Computed values

DFT (r2SCAN) run on wurtzite-derived Zn2PN3, -1% strain applied along the [100] axis finished: lowest optical phonon frequency at Γ (imaginary shown as negative) = 130.8 cm⁻¹, mean clamped-ion dielectric constant = 5.018, zero-frequency electronic refractive index (directional average) = 2.240
DFT (PBEsol) run on ordered CsCuClI0.5Br0.5 in #38, +1.5% strain applied along the [001] axis finished: lowest optical phonon frequency at Γ (imaginary shown as negative) = 36.61 cm⁻¹
SevenNet-0 (machine-learned potential) run on ScRhIr2 in P4/mmm finished: lowest optical phonon frequency at Γ (imaginary shown as negative) = 71.34 cm⁻¹
hybrid DFT (HSE06) run on CuPdAg4 in #47 finished: lowest optical phonon frequency at Γ (imaginary shown as negative) = 47.11 cm⁻¹
DFT (r2SCAN) run on Ba2LuAgO4 in #123, constrained to the Ba2ScAgO4 lattice finished: lowest optical phonon frequency at Γ (imaginary shown as negative) = 55.66 cm⁻¹
DFT-LDA run on RbK4CuO2S in #123 finished: lowest optical phonon frequency at Γ (imaginary shown as negative) = 55.20 cm⁻¹
PET-OMat-S (machine-learned potential) run on ZrMoZn4 in F-43m, +1% biaxial strain in the (111) plane finished: lowest optical phonon frequency at Γ (imaginary shown as negative) = 77.90 cm⁻¹
MACE-MPA-0 (machine-learned potential) run on CsCu4P3 in #166 finished: lowest optical phonon frequency at Γ (imaginary shown as negative) = 44.98 cm⁻¹
DFT (PBEsol) run on Ba2Pd3P in #25 finished: lowest optical phonon frequency at Γ (imaginary shown as negative) = 48.75 cm⁻¹, EPC constant λ = 0.642, average distance an electron travels between collisions at 300 K = 3.323 nm
Stillinger-Weber (force field) run on ordered Cd0.75Zn0.25Te in #25 finished: lowest optical phonon frequency at Γ (imaginary shown as negative) = 53.10 cm⁻¹
DFT (PBEsol) run on W2TiB2 in #127 finished: lowest optical phonon frequency at Γ (imaginary shown as negative) = 143.6 cm⁻¹, ab-plane electron-phonon resistivity at 300 K = 15.49 micro-ohm cm, c-axis electron-phonon resistivity at 300 K = 10.96 micro-ohm cm, EPC constant λ = 0.173, average distance an electron travels between collisions at 300 K = 15.99 nm
DFT-LDA run on InP, +1% isotropic strain within the (110) plane finished: lowest optical phonon frequency at Γ (imaginary shown as negative) = 299.5 cm⁻¹